First-principles data

With PBEsol, we obtain for CaLaRu4Ge4 (P4/mmm) (on the lattice of CaLaCo4Ge4) a calculated band gap of 0.00 eV.

Calculations on triclinic O8P2Pd3 (P-1) with r²SCAN yield a transverse speed of sound in a polycrystal of 2.481 km/s and an elastic Debye temperature of 343.9 K.

With r²SCAN, we obtain for monoclinic GeSr2Te4 (P2_1/m) an electron effective mass of 0.45 electron masses.

Calculations on orthorhombic Al2AsGaP2 (Immm) (at 10 gigapascals) with GFN1-xTB (tight binding) yield a volume of 15.9 Å³ per atom.

With PET-MAD-S 1.6+D3(BJ) (machine-learned potential), we obtain for monoclinic AgAuSSe2Si (P2_1) (remark: doubtful: it relaxed to a cell whose proportions differ from the given one's by over 8%) a bulk modulus of 22 GPa.

With rev-vdW-DF2, we obtain for Ga2TeS (R3m) an elastic constant C13 of 11.47 GPa, an elastic constant C33 of 35.33 GPa, an elastic constant C44 of 8.97 GPa and a Poisson's ratio (Hill average) of 0.256.

Calculations on orthorhombic Ca3Cu2O5 (Immm) (+1% (010) biaxial strain, out-of-plane dimension fixed) with r²SCAN yield a mean distance to the nearest neighbour of 2.069 Å, a shortest distance from O to its first shell of neighbours of 1.904 Å and a longest distance from O to its first shell of neighbours of 1.958 Å.

With r²SCAN, we obtain for Nb3Mo2Ru (Cmmm) a volume of 16.4 Å³ per atom.

With HSE06, we obtain for Mn2SnSe4 (I-42m) (on the lattice of Mn2GeSe4) a calculated band gap of 1.71 eV.

Calculations on monoclinic C2F4 (tetrafluoroethene) (P2_1/c) (at 6 gigapascals) with PBEsol+D3 yield a calculated smallest direct gap of 5.154 eV.

Calculations on rhombohedral ordered In0.25Al0.75Sb0.5As0.5 (R3m) (-2.25% (0001) biaxial strain, out-of-plane dimension fixed) with PBEsol yield an energy relative to the unstrained cell of 12.25 meV/atom and a mean in-plane stress, positive in tension of -3.262 GPa.

Calculations on PtZn8 (I4/mmm) with r²SCAN yield a density of 9.475 g/cm³, a mean distance to the nearest neighbour of 2.692 Å, a lattice constant a of 8.161 Å, a lattice constant c of 3.779 Å and a mean distance from the Zn site to its 12 nearest neighbours of 2.704 Å.